Computed values

formula  space group  system  method  remark  result
gaseous Sn(NEtMe)4  -  name: tetrakis(ethylmethylamido)tin  ωB97X-D3(BJ)  -  shortest central atom–ligand distance d(Sn–N) 2.006 Å; largest Sn–N separation between centre and ligand 2.028 Å; smallest nitrogen–tin–nitrogen angle 105 degrees; widest N–Sn–N angle 112 degrees
Br-adsorbed Pt(111) (θ = 3.7 Br/nm², initially adsorbate-free surface)  -  removal of one surface atom as PtBr2(g), A = 0.80 nm² per surface cell  rev-vdW-DF2//r2SCAN+rVV10  not checked against measurements; an upper bound; r2SCAN+rVV10's magnetism here may be an artefact  ΔE<sub>rem</sub> (minimum over sites found, any ligands supplied by the surface) 5.29 eV
amorphous In-Ga-Zn-O (In:Ga:Zn = 2:1:3)  -  O atom (bonded to 1 In, 1 Ga and 1 Zn; 3.30 Å from the defect) at an O vacancy holding one H (charge -1; as H on metal; the missing O was bonded to 1 In and 2 Zn; nearest metals Zn at 1.9 Å, Zn at 2.2 Å, In at 2.4 Å, In at 2.8 Å and Zn at 3.1 Å)  HSE06 on r2SCAN geometries  such values missed their lab check; a learned potential made the glass; it may ionize in a larger cell; metals trap two of the electrons, and in HSE06 such forms are almost never as stable as charge +1; the sign means little, as η is near 1  ¹⁷O quadrupole coupling C_Q (eQV_zz/h) 4.80 MHz
product complex of the gas-phase ligand exchange Cu(acac)2 + SiH2Cl2 → CuH(acac) + SiHCl2OC(CH3)(CHC(CH3)(O))  -  doublet; acac: acetylacetonate  ωB97X-D3(BJ)  -  entropy minus the summed entropies of the isolated reactants, all at 1 bar and 298 K -181.5 J/(mol K); Cu–Si distance for the extra bond between the two reactants 2.39 Å; Mayer bond index of the additional Cu–Si bond joining the two reactants 0.54; Cu–H distance for the extra bond between the two reactants 1.68 Å; Mayer bond index of the additional Cu–H bond joining the two reactants 0.40; total Hirshfeld charge of the reactant 1 fragment 0.38 e
Si0.5Ge0.5(100)-(2×1), with one Cl on each dimer atom versus amorphous Al2O3 with 7.2 OH per nm²  -  initial uptake of SiH2Cl2 with no inhibitor, precursor partial pressure 10 Pa  transition-state theory on rev-vdW-DF2//r2SCAN+rVV10 (no better than guessing on published processes)  this method missed its lab check on sticking probabilities; first steps on ideal surfaces, not a film's selectivity; one patch of a glass that a learned potential made; the limits are for a further step that takes 1 s or no time; the slab has a lower form; this approach missed its lab check on selectivity; uptake on Al2O3 may be too high; uptake on Cl-terminated SiGe may be too low  common logarithm of the uptake rate on Cl-terminated SiGe normalized to that on Al<sub>2</sub>O<sub>3</sub> (lower limit, 400 °C) -25.7; common logarithm of the uptake rate on Cl-terminated SiGe normalized to that on Al<sub>2</sub>O<sub>3</sub> (lower limit, 500 °C) -24.1; common logarithm of the uptake rate on Cl-terminated SiGe normalized to that on Al<sub>2</sub>O<sub>3</sub> (lower limit, 600 °C) -22.8; log10 relative uptake rate on Cl-terminated SiGe vs. Al<sub>2</sub>O<sub>3</sub> at 400 °C (upper limit) -12.0; log10 relative uptake rate on Cl-terminated SiGe vs. Al<sub>2</sub>O<sub>3</sub> at 500 °C (upper limit) -10.4; log10 relative uptake rate on Cl-terminated SiGe vs. Al<sub>2</sub>O<sub>3</sub> at 600 °C (upper limit) -9.2
HF-mediated Si–O bond cleavage of Si(OH)<sub>3</sub>-OH in water  -  plus 3 explicit H2O, etchant conc. 1 M, proceeding associatively  ωB97M-V/SMD//B3LYP-D4  this method missed its lab check  free energy of the pre-reaction complex with respect to the isolated reactants at 25 °C 18.0 kJ/mol; ΔG<sub>TS1</sub> relative to the sum of the isolated reactants (Si–F bond making, T = 25 °C) 64.0 kJ/mol; relative free energy ΔG of the adduct IM1 at 25 °C (separated reactants taken as zero) 35.0 kJ/mol; Gibbs free energy change from the separated reactants to the second intermediate, an adduct, at 25 °C 17.7 kJ/mol; TS3 free energy vs. free reactants (Si-O bond rupture, 25 °C) 22.5 kJ/mol; G(product complex) − G(separated reactants) at 25 °C -4.6 kJ/mol
Ta<sub>2</sub>C (tantalum hemicarbide)  P-3m1, no. 164  Ta vacancy migration, self-diffusion  PBEsol on r2SCAN geometries  not checked against measurements; activation energies built on it missed their lab check  migration energy in the (001) plane 3.11 eV; upper bound on the migration barrier for three-dimensional diffusion 5.78 eV
Ta<sub>2</sub>O<sub>5</sub> in the amorphous state  -  reaction Ta-O + H2 → Ta-H + H-O of one molecule with one Ta-O bond, reaction product at one 1.92 Å bond chosen for a low-energy saddle point, where the attacked Ta had 5 O neighbours and the leaving O had 2 Ta, its other bond lying at 132° to this one  r2SCAN+rVV10  a learned potential made the glass; reducing the cations instead may be far more favourable; the attacked bond doesn't fully break  distance between the attacked Ta and the leaving O 2.21 Å; distance between the attacked Ta and the attacking H of the molecule 1.75 Å; H···H distance (attacking atom of the molecule to transferred atom) 2.46 Å; O(leaving)–H(transferred) distance 0.98 Å
Se vacancy filled by N<sub>2</sub> in a freestanding 2H-WSe<sub>2</sub> monolayer  -  -  rev-vdW-DF2  the same atoms are lower as another defect; such values missed their lab check  (-/2-) level relative to the valence band maximum 2.12 eV; (-/2-) level's depth below the conduction band minimum -0.52 eV; ε(-1/-2) − E<sub>vac</sub> -3.19 eV
wurtzite aluminum nitride  P6<sub>3</sub>mc, no. 186  As replacing Al, defect charge +2, conc. 1E20 cm-3, w/o free-carrier scattering, directional avg.  PBEsol (partly with r2SCAN force constants) + T-matrix and Boltzmann transport  the same calculation in r2SCAN missed its lab check on dopants that give free carriers; the defect's scattering is probably a little low  k<sub>L</sub> (T = 200 K) 244 W m⁻¹ K⁻¹; k<sub>L</sub> (T = 400 K) 125 W m⁻¹ K⁻¹; k<sub>L</sub> (T = 600 K) 86.5 W m⁻¹ K⁻¹
amorphous In-Ga-Zn oxide (In:Ga:Zn = 1:4:1)  -  In atom (bonded to 6 O; 2.67 Å from the defect) at interstitial H (charge +1; as a hydroxyl; nearest metals In at 2.5 Å, In at 2.7 Å, Ga at 3.0 Å, In at 3.2 Å and In at 3.3 Å)  r2SCAN meta-GGA  not checked against measurements; a learned potential made the glass; without the cell's charged background, about 0.2 eV higher per unit of positive charge; with the core hole its sign may differ  initial-state chemical shift of the In 1s binding energy from its mean in the defect-free film -0.06 eV; ΔE<sub>B</sub>(In 1s, initial state) with respect to the same site in the defect-free cell 0.23 eV
gaseous NbF5(AsH3)⁻  -  doublet, anion of: (arsine)pentafluoroniobium  ωB97X-D3(BJ)  -  shortest central atom–ligand distance d(Nb–F) 1.917 Å; largest Nb–F separation between centre and ligand 1.990 Å; R_Nb–As 2.784 Å; minimum As-Nb-F angle 75 degrees; largest As–Nb–F bond angle 177 degrees; smallest fluorine–niobium–fluorine angle 90 degrees
Ge(100)-(2×1) surface made up of H–Ge–Ge–OH dimers with all OH groups on one side of the row  -  band of the O-H stretch of OH bonded to Ge (the higher in wavenumber of 2 such; one mode per cell) at the reacting site after the step O-H* + HfCl4 → O-HfCl3* + HCl, A<sub>cell</sub> = 1.3 nm²  DFT (PBEsol)  the product may have lower forms  bond length averaged over the stretching bonds 0.975 Å
4H-SiC (P63mc) with As on 2.08% of the C sites (1.0×10²¹ cm⁻³)  -  periodic array of neutral dopants, site beside 4 Si (hexagonal), at the undoped r2SCAN lattice, site symmetry 3m, no spin-orbit coupling  HSE06 on r2SCAN geometries  this method missed its lab check; another form is close in energy, and other methods may prefer it  computed doping-induced change in the separation of the host-like conduction and valence band edges -0.139 eV
α-cristobalite SiO2(101) with 4.9 single silanols per nm²  -  N atom (in C6H19GaHfN3O2; bonded to 2 C and Hf; one of 3 alike) of the adsorbed product of the step Ga-O-H* + Hf(NMe2)4 → Ga-O-Hf(NMe2)3* + HNMe2 (earlier: GaMe3 binds at O-H and loses Me as CH4, then H2O replaces the grafted group's Me with OH, releasing CH4 (twice)), coverage 0.61 per nm²  r2SCAN ΔSCF on r2SCAN+rVV10 geometries  not checked against measurements; the product may have lower forms  shift of the nitrogen 1s binding energy from that of nitrogen bonded to 2 C and one Hf in tetrakis(dimethylamino)hafnium vapour 0.35 eV; initial-state contribution to ΔCEBE(N 1s) w.r.t. N bonded to 2 C and Hf in an isolated Hf(NMe2)4 molecule 0.92 eV; final-state (FS) term of the N 1s CLS vs. N coordinated by 2 C and Hf in a free TDMAH molecule -0.57 eV
gas-phase dissociative ionization e⁻ + ZrF2(NMe2) → ZrF(NMe2) + F⁺ + 2 e⁻  -  -  r2SCAN-D4//ωB97X-D3(BJ)  not checked against measurements; a ground state's spin is unsure  thermodynamic energy threshold E<sub>thr</sub> at 0 K 24.51 eV
H-transfer step from adsorbed BH<sub>2</sub> to the Mo(111) surface, BH<sub>2</sub>* → BH* + H*  -  -  harmonic transition-state theory on RPBE//rev-vdW-DF2  -  log10 k<sub>fwd</sub> (s⁻¹) at 200 °C 8.7; log10 k<sub>fwd</sub> (s⁻¹) at 300 °C 9.5; log10 k<sub>fwd</sub> (s⁻¹) at 400 °C 10.1; base-10 logarithm of the per-site reverse rate constant in s⁻¹ at 300 °C and unit coverages 8.5
gas-phase reaction e + H<sub>3</sub>PO<sub>3</sub> → HOPHO<sub>2</sub>⁺ + H + 2e with rearrangement of the fragment ion  -  parent molecule: phosphonic acid  PBE0-D3(BJ)//ωB97X-D3(BJ)  not checked against measurements  thermodynamic energy threshold E<sub>thr</sub> at 0 K 11.92 eV
bare Cu(111) surface  -  reaction C2F3O2* → C2F3O* + O* at a full inhibitor layer of CF3COOH (bound by CF3COOH → C2O2F3* + ½ H2; 6.1 per nm²), slab cell with a surface area of 1.48 nm²  rev-vdW-DF2//r2SCAN+rVV10  r2SCAN+rVV10 missed its lab check on layers' densities and losses; other bonds change too  activation energy (E<sub>act</sub>) 2.30 eV
amorphous In-Ga-Zn-O (In:Ga:Zn = 3:1:2)  -  In atom (bonded to 5 O and 1 H; to 5 O without the defect; 1.92 Å from the defect) at interstitial H (charge -1; as H on metal; nearest metals Zn at 1.7 Å, In at 1.9 Å, Ga at 2.4 Å, Zn at 3.2 Å and In at 3.3 Å)  HSE06 on r2SCAN geometries  such values missed their lab check, which had only other elements; a learned potential made the glass; usually not the lowest form at this charge  C_Q(¹¹⁵In) 129 MHz
rutile GeO2  P42/mnm  interstitial F, in the lowest form on its migration path  r2SCAN meta-GGA  a rival form or path lies close; not checked against measurements  relaxation volume (charge state -1, electron reservoir at the VBM) 7.6 Å3; V<sub>rel</sub> (q = -1, E<sub>F</sub> = CBM) -0.7 Å3
gaseous CdBr  -  name: cadmium monobromide  ωB97M-V//ωB97X-D3(BJ)  not checked against measurements  IE_v 8.42 eV; adiabatic ionization energy (AIE) 8.35 eV; VEA 2.08 eV; adiabatic electron affinity (AEA) 2.35 eV; vertical detachment energy of the anion 2.69 eV
neutral Ar atom interacting with a neutral Sr atom in vacuum  -  lowest-energy electronic state found  scalar-relativistic r2SCAN  -  highest occupied molecular orbital energy at a separation of 0.6 Å -5.36 eV; highest occupied molecular orbital energy at a separation of 0.7 Å -4.71 eV; highest occupied molecular orbital energy at a separation of 0.8 Å -3.13 eV; highest occupied molecular orbital energy at a separation of 0.9 Å -2.04 eV; highest occupied molecular orbital energy at a separation of 1 Å -2.99 eV; highest occupied molecular orbital energy at a separation of 1.1 Å -2.70 eV
acid ionization [TaF<sub>2</sub>(OH)<sub>3</sub>(H<sub>2</sub>O)](aq) ⇌ H⁺(aq) + [TaF<sub>2</sub>(OH)<sub>4</sub>]⁻(aq)  -  -  PBE0-D3(BJ)/SMD//B3LYP-D4 with 12 explicit outer waters  the same calculation in ωB97M-V/SMD missed its lab check; the method's mean absolute error on like measurements is 2.2 log units  ionisation constant pKa at 25 °C 4.3
amorphous In-Ga-Zn oxide (In:Ga:Zn = 3:1:1)  -  In atom (bonded to 6 O at 2.11 to 2.25 Å), defect-free, quenched sample 3  r2SCAN meta-GGA  such values missed their lab check, which had only other elements; a learned potential made the glass  C_Q(¹¹⁵In) -85 MHz; asymmetry parameter η of the electric field gradient tensor 0.77
clean Cu<sub>2</sub>O(111) surface  -  ordered monolayer of the phosphonic acid C11H26NO3P (R-PO(OH)2 → RPO3H* + H*, R = 11-aminoundecyl, H* on a surface anion), packing density 3.23 molecules/nm², 1 per supercell  rev-vdW-DF2  this kind of calculation missed its lab check; such tilts were far too large; a non-stoichiometric surface may be more stable; includes a rearrangement of the surface  tail tilt angle θ from the surface normal 52 degrees
rock salt scandium phosphide  Fm-3m, no. 225  at the r2SCAN equilibrium geometry  LAK + Boltzmann transport with a constant mean free path  not checked against measurements  three-axis-averaged transverse orbital Δρ/ρ(0) at Bℓ = 100 T nm (ℓ the mean free path) 1.5 %; three-axis-averaged transverse orbital Δρ/ρ(0) at Bℓ = 1000 T nm (ℓ the mean free path) 83 %; orbital magnetoresistance with field parallel to current (average of three axes, B times mean free path = 100 T nm) 0.10 %; orbital magnetoresistance with field parallel to current (average of three axes, B times mean free path = 1000 T nm) 1.5 %
the gas-phase reaction SiH3(StBu) → SiH2 + tBuSH  -  -  r2SCAN-D4//PBE0-D3(BJ)  not checked against measurements; the saddle lies below the separated products  H<sub>TS</sub> − H<sub>reactants</sub> at 298 K, single step 235.0 kJ/mol
CoSi<sub>2</sub>(111) surface reaction H<sub>2</sub>O* → OH* + H* (Si-terminated slab, 16.1 at./nm² of preadsorbed Si)  -  lateral cell area: 1.12 nm²  RPBE//rev-vdW-DF2  -  E<sub>a</sub> from the adsorbed reactant 0.49 eV; reverse barrier height, E<sub>b</sub>,rev, from products at infinite separation on the surface 1.60 eV; transition-state energy relative to the gas-phase reactant 0.54 eV
bare Pnma-NiSi(010) (shortest cell edge along b)  -  C atom (bonded to 3 H and Ga; one of 2 alike) of intact adsorbed GaMe3, adsorbate coverage of 0.89 per nm²  PBEsol ΔSCF on r2SCAN+rVV10 geometries  its lab check passed, but had no case like this; the thin slab distorts; the surface is metastable, as it has a lower form; at best metastable, as a reacted form is lower  carbon 1s electron binding energy below the Fermi level after calibration against a single experimental peak 283.25 eV
the aqueous conversion of [Zn(CH5N)(H2O)5]²⁺ (octahedral, singlet, ligand bound by 1 amine N) to [Zn(CH5N)(H2O)3]²⁺ (tetrahedral, singlet, ligand bound by 1 amine N)  -  balanced by liquid water; ligand, in any protonation state: methylamine  PBE0-D3(BJ)/SMD//B3LYP-D4 with no outer waters  not checked against measurements  standard Gibbs energy difference (products − reactants) at 25 °C 10.0 kJ/mol
B1 magnesia  -  Au replacing Mg  HSE06 hybrid DFT  spin-orbit coupling matters here, and is left out; less sure for a partly filled d or f shell; the host's gap may be too narrow  (0/-) level relative to the valence band maximum 3.42 eV; (0/-) level's depth below the conduction band minimum 3.12 eV